DFT results

* (Ca, Zr)-codoped w-GaN with Ca on 16.7% and Zr on 16.7% of cation sites, (0001) layer under equibiaxial strain of -2%, one Ga32Ca8Zr8N48 special quasi-random cell, domain-wall-free polarity inversion through the h-BN-like layered structure: LDA (remark: the same calculation in r2SCAN+rVV10 missed its lab check; real films switch at far lower fields) intrinsic coercive field from the path's steepest slope (forward) 30.4 MV/cm, intrinsic coercive field from the path's steepest slope (backward) 34.8 MV/cm
* free-standing ZrO2 slab (parent phase: polar orthorhombic Pca21, orientation: (101), cation layers: 12), polar axis ∥ c, adsorbate-free, P+ and P− faces refer to the as-cut slab: r2SCAN+rVV10 (remark: not checked against measurements; the film left that phase as it relaxed, and what it became depends on the search) effective coordination number in cation layer 11 (counted from the polarization's positive face) 6.6
* atomic H on the Si/Ti-terminated C54-TiSi2(131) surface, axes a < b < c, 1.4 H atoms/nm², most stable site: rev-vdW-DF2 (remark: this method missed its lab check on pure metals) adsorption energy (H taken from gaseous ½ H2, negative if exothermic) -0.28 eV
* La-doped tetragonal (P42/nmc) Hf0.25Zr0.75O2 with La on 6.25% of cation sites and compensating vacancies on 1.56% of O sites, relaxed lattice parameters and positions (zero stress), one Zr23Hf7La2O63 SQS, no configurational averaging: LDA (remark: the same calculation in r2SCAN+rVV10 missed its lab check) energy relative to the polar Pca21 phase -3.8 meV per formula unit
* α-cristobalite SiO2(101) surface carrying 4.9 OCH3 per nm², recoil ejection of O from the surface, O atom 3.31 Å below the topmost atom, with 2 O-Si bonds to the surface, 12.02 eV recoil along the outward surface normal, 1.63 nm² cell, 0 K, single trajectory: r2SCAN molecular dynamics kinetic energy of the O along the normal (at 4.59 fs) 10.11 eV, kinetic energy of the O along the normal (at 9.95 fs) 6.10 eV, kinetic energy of the O along the normal (at 17.44 fs) 2.56 eV, kinetic energy of the O along the normal (at 26.44 fs) 1.54 eV, kinetic energy of the O along the normal (at 39.94 fs) 0.91 eV, kinetic energy of the O along the normal (at 56.44 fs) 0.60 eV
* baddeleyite-type hafnium(IV) oxide, complex of a S dopant on an O site and an Y dopant on a Hf site (S_{O}–Y_{Hf}), lowest formation energy configuration for each q: r²SCAN (remark: not checked against measurements) lowest principal value of the elastic dipole (positive if it expands the crystal) (charge +3, Fermi level at the valence band top) 16.5 eV, middle principal value of the elastic dipole (positive if it expands the crystal) (charge +3, Fermi level at the valence band top) 21.6 eV, highest principal value of the elastic dipole (positive if it expands the crystal) (charge +3, Fermi level at the valence band top) 31.2 eV
* the reaction SiH2Cl2* → SiHCl2* + H* on Ni/Si-terminated NiSi(111) precovered with 6.9 Cl per nm², 1.16 nm² cell: rev-vdW-DF2 Si-H distance in the transition state (breaking bond) 2.00 Å, magnitude of the transition state's imaginary frequency (rigid slab) 392 cm-1, net Bader charge on the adsorbate in the transition state -0.05 e, zero-point correction to the forward barrier -0.07 eV
* Cd–S oxidation by Br2(aq) in CdS modeled as the Cd(OH)(H2O)2-SH cluster, multistep oxidation in 1 M etchant with 3 extra explicit solvent waters: r2SCAN-D4/SMD//B3LYP-D4 (remark: this method missed its lab check; no saddle was found, so a constrained structure stands in for it; includes the metal's uptake of water; the metal may hold too few waters) Gibbs energy of the first transition state relative to the separated reactants (S-Br forms, 25 °C) 6.7 kJ/mol